Calculated properties

Q: What does r2SCAN give for trigonal MgIr₂Zn₃Si₂ (magnesium iridium zinc silicide) (P3m1)?
A: The reflectivity at 450 nm is 41 %, the reflectivity at 550 nm is 44 %, the reflectivity at 633 nm is 44 % and the reflectivity at 650 nm is 44 %.

Task: estimate the r2SCAN result for rhombohedral CoNiSi₄ (cobalt nickel silicide) (R3̄m).
Answer: reflectivity at 450 nm 43 %, reflectivity at 550 nm 35 %, reflectivity at 633 nm 30 % and reflectivity at 650 nm 29 %

Q: What does r2SCAN give for tetragonal Ni₂ZnGe (nickel zinc germanide) (P4/mmm)?
A: The reflectivity at 450 nm is 36 %, the reflectivity at 550 nm is 46 %, the reflectivity at 633 nm is 53 % and the reflectivity at 650 nm is 54 %.

Task: estimate the r2SCAN result for tetragonal La₂HfPt₄Ge₃ (lanthanum hafnium platinum germanide) (P4̄m2).
Answer: reflectivity at 450 nm 42 %, reflectivity at 550 nm 41 %, reflectivity at 633 nm 46 % and reflectivity at 650 nm 46 %

Q: What does r2SCAN+rVV10 give for trigonal LiMn₃S₄F₂ (P3̄m1)?
A: The reflectivity at 450 nm is 29 %, the reflectivity at 550 nm is 23 %, the reflectivity at 633 nm is 29 % and the reflectivity at 650 nm is 29 %.

Task: estimate the r2SCAN result for rhombohedral intermetallic PdCu₃Au₃ (R3̄).
Answer: reflectivity at 450 nm 52 %, reflectivity at 550 nm 59 %, reflectivity at 633 nm 63 % and reflectivity at 650 nm 63 %

Q: What does r2SCAN give for tetragonal intermetallic CrAu₈ (I4/mmm)?
A: The reflectivity at 450 nm is 48 %, the reflectivity at 550 nm is 59 %, the reflectivity at 633 nm is 72 % and the reflectivity at 650 nm is 74 %.

Task: estimate the r2SCAN result for tetragonal V₄Ru₅Si (vanadium ruthenium silicide) (P4/mmm).
Answer: reflectivity at 450 nm 61 %, reflectivity at 550 nm 58 %, reflectivity at 633 nm 57 % and reflectivity at 650 nm 57 %

Q: What does r2SCAN give for NbV6Sn6 (P6/mmm)?
A: The reflectivity at 450 nm is 45 %, the reflectivity at 550 nm is 50 %, the reflectivity at 633 nm is 51 % and the reflectivity at 650 nm is 51 %.

Task: estimate the r2SCAN result for Y6Pd5Ga (Cmmm).
Answer: reflectivity at 450 nm 30 %, reflectivity at 550 nm 42 %, reflectivity at 633 nm 53 % and reflectivity at 650 nm 56 %

Q: What does r2SCAN give for hexagonal intermetallic YZrRu (P6̄2m)?
A: The reflectivity at 450 nm is 53 %, the reflectivity at 550 nm is 55 %, the reflectivity at 633 nm is 53 % and the reflectivity at 650 nm is 52 %.

Q: What does r2SCAN give for tetragonal intermetallic HfZr₉Al₂ (P4/mmm)?
A: The reflectivity at 450 nm is 54 %, the reflectivity at 550 nm is 58 %, the reflectivity at 633 nm is 60 % and the reflectivity at 650 nm is 60 %.

Q: What does r2SCAN give for rhombohedral intermetallic BaAu₉In₂ (R3̄m)?
A: The reflectivity at 450 nm is 55 %, the reflectivity at 550 nm is 57 %, the reflectivity at 633 nm is 57 % and the reflectivity at 650 nm is 57 %.

Task: estimate the r2SCAN+U result for Ba2LaFe2O7 (I4/mmm).
Answer: reflectivity at 450 nm 18 %, reflectivity at 550 nm 14 %, reflectivity at 633 nm 13 % and reflectivity at 650 nm 12 %

Task: estimate the r2SCAN result for Mg2IrGa3 (R-3m).
Answer: reflectivity at 450 nm 51 %, reflectivity at 550 nm 62 %, reflectivity at 633 nm 60 % and reflectivity at 650 nm 60 %

Q: What does r2SCAN give for tetragonal intermetallic Y₉Mg₅Ni₄ (P4/mmm)?
A: The reflectivity at 450 nm is 51 %, the reflectivity at 550 nm is 48 %, the reflectivity at 633 nm is 52 % and the reflectivity at 650 nm is 52 %.